DFT results

Within DD-r2SCAN, F on O's site next to interstitial H in monoclinic HfO2 [P21/c] (on the O site with 3 Hf neighbours at a mean 2.08 Å, net spin 1 μB at charge -1 and 0 μB at charge -2, in a metastable form at charge -2) (remark: one charge is never the lowest (negative U); such values missed their lab check) is found to have a vertical optical ionization energy, electron to the conduction band, initial charge state -2 of 1.17 eV.
The point defect V_O in α-Al2O3 [R-3c] (net spin 0 μB at charge 0 and 1 μB at charge -1) was studied in r2SCAN (remark: one charge is never the lowest (negative U); such energies were too low in their lab check), where its vertical optical ionization energy, electron to the conduction band, initial charge state -1 equals 1.91 eV and its vertical emission energy for radiative capture of a hole by the defect in charge state -1 equals 5.24 eV.
Within HSE06, Cr on In's site in bixbyite In2O3 [Ia-3] (on the In site with 6 O neighbours at a mean 2.19 Å, net spin 2 μB at charge +1 and 3 μB at charge 0, in a metastable form at charge 0) (remark: such energies were too low in their lab check) is found to have a vertical optical ionization energy, electron to the conduction band, initial charge state 0 of 2.09 eV.
Co on Ga's site in InGaZnO4 [P2/m] (with its cations ordered, net spin 4 μB at charge 0 and 3 μB at charge -1) was studied in HSE06 (remark: such energies were too low in their lab check), where its vertical optical ionization energy, electron to the conduction band, initial charge state -1 equals 1.96 eV and its vertical emission energy for radiative capture of a hole by the defect in charge state -1 equals 1.06 eV.
Ga on Si's site next to interstitial H in alpha-quartz SiO2 [P3221] (net spin 0 μB at charge 0 and 1 μB at charge -1) was studied in DD-r2SCAN (remark: it has rearranged away from the named sites; one charge is never the lowest (negative U); such values missed their lab check), where its vertical optical ionization energy, electron to the conduction band, initial charge state -1 equals 4.47 eV and its vertical emission energy for radiative capture of a hole by the defect in charge state -1 equals 6.11 eV.
The point defect As_N in β-Si3N4 [P6_3/m] (on the N site with 3 Si neighbours at a mean 1.74 Å, net spin 0 μB at charge 0 and 1 μB at charge -1) was studied in r2SCAN (remark: one charge is never the lowest (negative U); such energies were too low in their lab check), where its vertical optical ionization energy, electron to the conduction band, initial charge state -1 equals 2.30 eV and its vertical emission energy for radiative capture of a hole by the defect in charge state -1 equals 2.69 eV.
Within HISS, the point defect Mg_Hf in ZrHfO4 [Pc] (net spin 1 μB at charge +1 and 0 μB at charge 0, in a metastable form at charge 0) (remark: the same atoms are lower as another defect; the host also self-traps holes; such values missed their lab check) is found to have an E_abs for hole photoemission to the valence band from q = +1 (vertical) of 3.02 eV.
Within DD-r2SCAN, the point defect Os_Zr in baddeleyite (ZrO2) (net spin 0 μB at charge -2 and 1 μB at charge -3, in a metastable form at charge -2) (remark: a lower electronic state was found; one charge is never the lowest (negative U); such values missed their lab check) is found to have a vertical optical ionization energy, electron to the conduction band, initial charge state -3 of 3.02 eV.